First-principles data

DyIBr (P21/m, no. 11), at the lattice parameters of LaIBr by HSE06+D3(BJ) => total magnetic moment per atom 1.33 Bohr magnetons per atom
Mn2Ni3Ge (P63/mmc, no. 194) by PBEsol+DMFT => largest persistent d-electron local moment in the paramagnet 3.701 μB, largest equal-time local magnetic moment of any d shell 3.828 μB
Pt4Cu3Ag2 (Imm2), on the lattice of Rh4Cu3Ag2 by DFT (PBEsol) => calculated Eg 0.00 eV
YSeF (C2/m, no. 12) by HSE06+D3(BJ) (remark: doubtful: it includes the strain energy of another functional's geometry) => ΔEf -3.11 eV atom⁻¹
IrCo3Ni (Imm2, no. 44) by rVV10 => near-Fermi-level density of states (DOS, window half-width ≈ 0.4 eV) 1.384 states/eV per atom, largest local magnetic moment (spin contribution) 1.710 μB
Pu2O3 (P-3m1) by PET-OMat-S (machine-learned potential) => K0 129 GPa
Ti3Ni2Cu (P-3m1, no. 164) by LAK => calculated Eg 0.00 eV
Ge2HgS2Te (P-3m1, no. 164), at a pressure of 3 GPa by DFT (PBEsol) => mean atomic volume 20.7 Å³/atom
RbCrVCl6 (P-31c, no. 163), under biaxial strain of +0.5% in the (0001) plane by DFT (PBEsol) => mean atomic volume 27.3 Å³/atom
MoFe2Pt3 (P4/mmm, no. 123), under biaxial strain of -1.6% in the (001) plane by MACE-MPA-0 (machine-learned potential) => mean atomic volume 14.3 Å³/atom
GaAl6Sb4As3 (R3m) by PET-OMAD-S (machine-learned potential) => mean atomic volume 26.3 Å³/atom
As5SbS4Te5 (P3m1, no. 156) by r²SCAN+D3(BJ) => ΔEf -0.02 eV atom⁻¹
Zr3AlN (Cmcm, no. 63) by DFT (PBEsol) => mean atomic volume 17.1 Å³/atom
TiNbN (P4/nmm, no. 129), at the lattice parameters of ZrNbN by mBEEF => near-Fermi-level density of states (DOS, window half-width ≈ 0.2 eV) 0.488 states/eV per atom
C3H12AlN (R3m, no. 160), under biaxial strain of +2.4% in the (11-20) plane by DFT (r2SCAN) => hole eff. mass (directional harmonic avg.) 3.446 m_0
TiSn2S2Te2Se2 (C2/m, no. 12) by MS1 (remark: doubtful) => near-Fermi-level density of states (DOS, window half-width ≈ 0.2 eV) 0.230 states/eV per atom
TaRhAu (I4mm, no. 107), under biaxial strain of -1.2% in the (001) plane by PET-OMat-S (machine-learned potential) => E_strain 5.248 meV atom⁻¹, avg. in-plane stress (+ = tension) -4.199 GPa
LiPd2Zn (Fm-3m, no. 225) by DFT-LDA => mean atomic volume 12.7 Å³/atom
AgMnSnSe4 (Imma) by DFT (PBEsol) => mean atomic volume 22.9 Å³/atom
In7GaP2As6 (Pmm2) by hybrid DFT (HSE06) => calculated Eg 0.64 eV
Sn8S4SeTe3 (C2/m), -1% uniaxial strain along [001] by DFT (PBEsol) => E_strain 0.465 meV atom⁻¹, uniaxial stress σ (positive in tension) -0.543 GPa
Mo2Ag3Co3 (Amm2, no. 38) by TM => total magnetic moment per atom 0.34 Bohr magnetons per atom
Ca5O4Se (C2/m, no. 12) by SevenNet-l3i5 (machine-learned potential) (remark: without LO-TO splitting) => highest optical phonon frequency at Γ 436 cm⁻¹
C4Cl4S3 (P-1, no. 2), at a pressure of 3 GPa by r²SCAN+D3(BJ) => hole eff. mass (directional harmonic avg.) 3.184 m_0
YbNiIn2 (Cmcm), -3% uniaxial strain along [010], other dimensions held by hybrid DFT (HSE06) => near-Fermi-level density of states (DOS, window half-width ≈ 0.2 eV) 0.335 states/eV per atom
FeIn4 (Im-3m, no. 229), all spins aligned parallel by DFT (r2SCAN) => mean atomic volume 23.6 Å³/atom
Li4CdP2 (R-3m) by MACE-MPA-0 (machine-learned potential) => ΔEf -0.54 eV atom⁻¹
GaAlN2 (P3m1, no. 156), P3m1 ordering, 38% unlike pairs by DFT (PBEsol) => mean atomic volume 10.9 Å³/atom
Fe4As3PSe4 (P-1, no. 2), P-1 ordering, 40% unlike pairs by SCAN+rVV10 (remark: doubtful: it includes the strain energy of another functional's geometry) => ΔEf -0.29 eV atom⁻¹
Mg4Pd2GaAl (P-62m, no. 189) by DFT (PBEsol) => calculated Eg 0.00 eV
C10H4Br2N4S4 (P21/c, no. 14), at a pressure of 4 GPa by HSE06+D3(BJ) => calculated Eg 1.90 eV
Ta2W3Ti2 (R-3m, no. 166) by SCAN => near-Fermi-level density of states (DOS, window half-width ≈ 0.2 eV) 1.071 states/eV per atom